Calculated properties

Task: estimate the PBEsol result for CoAg2Ni6Cu6 (space group Fmm2, orthorhombic).
Answer: mean density of states in a window of roughly ±0.4 eV centred on E_F 0.991 states/eV per atom, spin polarization around the Fermi energy -52.72 %, highest spin moment of any atom 1.683 μB and ΔH_mix relative to CoNi2Cu2 (I4mm) and AgNi2Cu2 (I4mm) 39.47 meV atom⁻¹

Task: estimate the rVV10 result for Sc_Ti (site 2 of 2) in Hf2Ti2SSe7 (space group P3m1, trigonal) (doped with 25% scandium) (remark: doubtful: the average over energy may be far from the value at the Fermi level itself, and can even change the other way).
Answer: mean density of states in a window of roughly ±0.4 eV centred on E_F 0.297 states/eV per atom

Task: estimate the r²SCAN result for V_Ru^0 (next to 6 Hf and 2 Nb) in Hf5NbRu6 (space group Immm, orthorhombic) (24 atoms/cell).
Answer: mean density of states in a window of roughly ±0.4 eV centred on E_F 0.309 states/eV per atom

Task: estimate the SCAN result for MgCd2Y3Au2Ag (space group Amm2, orthorhombic).
Answer: mean density of states in a window of roughly ±0.4 eV centred on E_F 0.643 states/eV per atom

Q: What does LDA give for In3N2P (space group Cmc21, orthorhombic)?
A: The mean density of states in a window of roughly ±0.4 eV centred on E_F is 0.063 states/eV per atom.

Task: estimate the HSE06 result for Hf5TaC4N2 (space group P-3m1, trigonal).
Answer: mean density of states in a window of roughly ±0.4 eV centred on E_F 0.153 states/eV per atom

Q: What does r²SCAN give for Ru substituting for Ge in Hf3Ge2 (space group P4/mbm) (1 in 12)?
A: The mean density of states in a window of roughly ±0.4 eV centred on E_F is 0.625 states/eV per atom.

Q: What does rSCAN give for a neutral Ir vacancy in YTiIr2Al (space group I-4m2) (25-atom cell)?
A: The mean density of states in a window of roughly ±0.4 eV centred on E_F is 0.735 states/eV per atom.

Q: What does PBEsol give for In_Al in Y4AlS3 (space group Cmmm, orthorhombic) (1 in every 4 substituted)?
A: The mean density of states in a window of roughly ±0.4 eV centred on E_F is 0.391 states/eV per atom.

Q: What does BEEF-vdW give for a neutral Ca vacancy (8-fold site) in Ca3YPt4 (space group I4/mmm) (32-atom cell)?
A: The mean density of states in a window of roughly ±0.4 eV centred on E_F is 0.292 states/eV per atom.

Q: What does PBEsol give for Li_Al in Co2AlSi2 (space group P-3m1, trigonal) (1 in every 6 substituted)?
A: The mean density of states in a window of roughly ±0.4 eV centred on E_F is 0.422 states/eV per atom.

Task: estimate the r²SCAN-L result for Zr_Y in MgYRh (space group P31m, trigonal) (1 in every 9 substituted).
Answer: mean density of states in a window of roughly ±0.4 eV centred on E_F 0.595 states/eV per atom